Calculations on B incorporated on the Ga sublattice next to Fe incorporated on the Ga sublattice (B_Ga–Fe_Ga) in wurtzite GaN (charge 0, C1 symmetry, local vibrational mode: the 6th highest of 7, in a phonon gap) with r2SCAN (remark: its lab check passed, but had no case like this) yield a ¹¹B→¹⁰B isotope shift of the harmonic frequency for the defect's B atom of 4.5 cm⁻¹.
Calculations on Si on Al's site next to interstitial H in zinc-blende AlAs (F-43m) (charge 0, C3v symmetry, local vibrational mode: the highest of 2, mainly a stretch of Si-H) with r2SCAN yield a change in harmonic wavenumber upon deuteration at the defect's H site of -507.9 cm⁻¹, a harmonic isotopic frequency ratio ω_H/ωD (D substituted for the H atom of the defect) of 1.395 and a Δω_harm (²⁸Si→³⁰Si at defect Si) of -1.6 cm⁻¹.
With r2SCAN, we obtain for N incorporated on the O sublattice next to Zr incorporated on the Sc sublattice (N_O–Zr_Sc) in cubic Sc₂O₃ (Ia-3) (charge -2, C1 symmetry, local vibrational mode: the only one) (remark: its lab check passed, but had no case like this; may lie within the host's longitudinal optical band) a harmonic ¹⁴N → ¹⁵N isotope shift for the defect N atom of -5.2 cm⁻¹ and a harmonic isotopic shift on replacing a nearby ¹⁶O with ¹⁸O of -3.0 cm⁻¹.
With r2SCAN, we obtain for N incorporated on the O sublattice next to an Al vacancy (N_O–V_Al) in rhombohedral LaAlO₃ (charge +2, C1 symmetry, local vibrational mode: the 2nd highest of 3 found about its light atoms, an asymmetric O-N-O stretch) (remark: its lab check passed, but had no case like this) a harmonic ¹⁴N → ¹⁵N isotope shift for the defect N atom of -24.9 cm⁻¹ and a harmonic isotopic shift on replacing ¹⁶O with ¹⁸O at a site 1.27 Å from the defect's N of -19.8 cm⁻¹.